NiPdGe (P4/nmm, #129), (001) in-plane biaxial strain of +3% by DFT-PBEsol => a 3.694 Å, c 6.055 Å, ρ 9.559 g/cc, mean nearest-neighbour (NN) spacing 2.386 Å, d_min(Pd–first shell) 2.428 Å, longest Pd–neighbour distance in the first coordination sphere 3.146 Å [measured: unstrained NiPdGe (PbFCl type, P4/nmm): a = 3.595, c = 6.272 Å (X-ray diffraction), density = 9.74 g/cm³ (X-ray density, X-ray diffraction)]